HSE06 gives Si on La's site next to a vacancy of O in hexagonal La2O3 (space group P-3m1) (charge +2, spin 1/2, on the O site with 6 La at a mean 2.73 Å, about Cs symmetry, nucleus: La with 7 O at 2.35 to 2.85 Å, 3.81 Å from the atom with the most spin, mean of 2 alike) (remark: the isotropic part lacks core polarization) an isotropic ¹³⁹La hyperfine coupling a of 14.7 MHz and an axial ¹³⁹La hyperfine coupling b (A∥ = a + 2b) of 0.22 MHz.